DFT results

Hacac adsorbed on Co/Si-terminated CoSi(100), Hacac: acetylacetone (enol)
functional: rev-vdW-DF2
d_min(C–Co), adsorbate C to surface Co: 2.06 Å
d_min(O–Si), adsorbate O to surface Si: 1.75 Å
maximum C-C bond length within the adsorbate: 1.50 Å
longest intra-adsorbate C-O bond length: 1.44 Å

CO(ads) on Co(0001)
functional: rev-vdW-DF2
d_min(C–Co), adsorbate C to surface Co: 1.97 Å
r(C–O) within the adsorbate: 1.19 Å

CH3N(C)CH2CH2N(C)CH3 adsorbed on CoAl(110) exposing both Al and Co atoms
functional: rev-vdW-DF2
d_min(C–Co), adsorbate C to surface Co: 1.85 Å
d_min(C–Al), adsorbate C to surface Al: 2.26 Å
longest intra-adsorbate C-N bond length: 1.47 Å
internal C-C bond length of the adsorbate: 1.57 Å

CNH adsorbed on Co/Si-terminated CoSi2(110)
functional: rev-vdW-DF2
d_min(C–Co), adsorbate C to surface Co: 1.78 Å
r(C–N) within the adsorbate: 1.19 Å
r(N–H) within the adsorbate: 1.01 Å